Calculated properties

PBEsol gives Be<sub>2</sub>Cd<sub>3</sub>STe<sub>4</sub> in Imm2, orthorhombic (under 4 GPa) (remark: doubtful) a static ε<sub>r</sub> of 10.8.

PBEsol predicts that Y3GaO6 in Cmc21 (at 12 GPa) has a static ε<sub>r</sub> of 11.9.

PBEsol gives AgIK<sub>2</sub>O in P4/mmm, tetragonal a static ε<sub>r</sub> of 8.0.

PBEsol gives AlAsHNa in P6<sub>3</sub>mc, hexagonal (under uniaxial strain of +2% in the [11-20] direction, other dimensions fixed) a static ε<sub>r</sub> of 11.5.

r²SCAN+D3(BJ) predicts that Li2H4O2BrI in Pmm2 (-0.5% uniaxial strain along [001]) has a static ε<sub>r</sub> of 11.9.

PBEsol predicts that GaGeO<sub>3</sub> in P-31m, trigonal (ε_[11-20] = -3.6%, uniaxial) has a static ε<sub>r</sub> of 10.0.

r2SCAN gives Sr3TaN3 in Cmcm a static ε<sub>r</sub> of 17.2.

r2SCAN gives Cs4Si2AsP3 in Cm a static ε<sub>r</sub> of 9.5.

r2SCAN gives SrCa5P3At3 in Cm (at 6 GPa) a static ε<sub>r</sub> of 10.1.

PBEsol predicts that CsNaSe in P4/nmm, tetragonal (at the lattice parameters of RbNaSe) has a static ε<sub>r</sub> of 8.1.

r2SCAN predicts that MgB2GeN4 in I-42m has a static ε<sub>r</sub> of 11.4.

Experiment gives unstrained GeO2 (phase not stated) a static permittivity of 7.44 (in the basal plane, 298 K, infrared). PBEsol predicts that alpha-cristobalite GeO2 in P41212 (-1% biaxial strain in the (100) plane) has a static ε<sub>r</sub> of 5.8.

PBEsol gives BeHgS<sub>2</sub> in Pmn2<sub>1</sub>, orthorhombic (remark: doubtful) a static ε<sub>r</sub> of 13.3.

PBEsol predicts that LiSScTe in Cc, monoclinic has a static ε<sub>r</sub> of 8.8.

PBEsol predicts that CaLi<sub>4</sub>P<sub>2</sub> in R-3m, rhombohedral has a static ε<sub>r</sub> of 16.6.

PBEsol predicts that sodium selenate (Na<sub>2</sub>SeO<sub>4</sub>) in I-42m, tetragonal has a static ε<sub>r</sub> of 4.3.

PBEsol gives CsH<sub>4</sub>RbSi<sub>2</sub> in P1, triclinic a static ε<sub>r</sub> of 6.3.

PBEsol predicts that KSe<sub>2</sub>Ta in P-6m2, hexagonal (remark: doubtful) has a static ε<sub>r</sub> of 13.6.

r2SCAN gives BeLi2SnS4 in I-4 a static ε<sub>r</sub> of 7.5.

PBEsol predicts that RaPbSeO₆ in #149 (in the RaPbTeO₆ lattice) (remark: doubtful) has a static ε<sub>r</sub> of 15.4.

r²SCAN+D3(BJ) predicts that AlMg<sub>2</sub>NaS<sub>4</sub> in I-42m, tetragonal (+1.2% biaxial strain parallel to (100)) has a static ε<sub>r</sub> of 6.3.

PBEsol gives BrF<sub>2</sub>K<sub>3</sub> in Immm, orthorhombic a static ε<sub>r</sub> of 5.8.

r2SCAN gives AlAs<sub>3</sub>Ga<sub>3</sub>P in Pmm2, orthorhombic (ε_[010] = -0.75%, uniaxial) a static ε<sub>r</sub> of 12.1.

r²SCAN+D3(BJ) gives Zr3GeO8 in I-42m a static ε<sub>r</sub> of 22.8.

PBEsol predicts that AgCsKSb in P2<sub>1</sub>/m, monoclinic (remark: doubtful) has a static ε<sub>r</sub> of 12.0.

PBEsol predicts that Br<sub>2</sub>Li in P-1, triclinic has a static ε<sub>r</sub> of 22.6.

PBEsol predicts that LiBSe2 in I-42d has a static ε<sub>r</sub> of 8.5.

PBEsol predicts that MgS<sub>3</sub>Te<sub>2</sub>Zn<sub>4</sub> in Imm2, orthorhombic (under uniaxial strain of +2% in the [100] direction, other dimensions fixed) (remark: doubtful) has a static ε<sub>r</sub> of 10.2.

PBEsol gives BaHfLi<sub>2</sub>SSe<sub>3</sub> in Cm, monoclinic a static ε<sub>r</sub> of 10.3.

PBEsol predicts that PtS<sub>8</sub>Sn<sub>3</sub> in R-3m, rhombohedral (remark: doubtful) has a static ε<sub>r</sub> of 13.2.

r2SCAN gives CdHgO<sub>2</sub> in P6<sub>3</sub>/mmc, hexagonal (remark: doubtful) a static ε<sub>r</sub> of 8.4.

PBEsol predicts that Ba<sub>4</sub>ClHN<sub>2</sub> in R-3m, rhombohedral (remark: doubtful) has a static ε<sub>r</sub> of 92.6.